At the hybrid DFT (HSE06) level, ZrHfGaC (No. 156) (on the lattice of ZrNbGaC) shows a density of states within about 0.4 eV of the Fermi energy of 0.261 states/eV per atom.
At the r²SCAN+D3(BJ) level, ScMo₂AlIn₃ (No. 65) (Cmmm order with 50% unlike pairs) shows a density of states within about 0.4 eV of the Fermi energy of 0.531 states/eV per atom.
According to DFT (PBEsol), Cu₄Ag₂Al₉ (No. 12) (-0.75% uniaxial strain along [010]) has a density of states within about 0.4 eV of the Fermi energy of 0.323 states/eV per atom, a ΔE vs. the undeformed cell of 0.406 meV atom⁻¹ and an applied uniaxial stress (σ > 0 for tension) of -0.956 GPa.
At the DFT (r2SCAN) level, Pd₆AlSn (No. 38) shows a density of states within about 0.4 eV of the Fermi energy of 0.611 states/eV per atom.
According to hybrid DFT (HSE06), V₃Te (No. 121) has a density of states within about 0.4 eV of the Fermi energy of 0.581 states/eV per atom.
According to DFT (PBEsol), Sn₂Sb₃O₁₀ (No. 12) has a density of states within about 0.4 eV of the Fermi energy of 0.193 states/eV per atom.
At the DFT (LDA) level, MoSn₃S₄Se₄ (No. 156) shows a density of states within about 0.4 eV of the Fermi energy of 0.388 states/eV per atom.
At the PBEsol+D3(BJ) level, C₁₀H₄Bi₂S₂ (No. 14) (-1% biaxial strain in the (001) plane) shows a density of states within about 0.4 eV of the Fermi energy of 0.093 states/eV per atom.
According to DFT (r2SCAN), Pd8Sn3 (C2/m) (+4.5% uniaxial strain along [100]) (remark: doubtful: the average over energy may be far from the value at the Fermi level itself, and can even change the other way) has a density of states within about 0.4 eV of the Fermi energy of 0.427 states/eV per atom.
At the DFT (PBEsol) level, SnGeIn4Se8 (R3m) shows a density of states within about 0.4 eV of the Fermi energy of 0.277 states/eV per atom.
At the SOGGA level, NbGe₂ (No. 62) shows a density of states within about 0.4 eV of the Fermi energy of 0.560 states/eV per atom.
According to DFT (LDA), Cd₂SnS₃ (No. 71) has a density of states within about 0.4 eV of the Fermi energy of 0.133 states/eV per atom.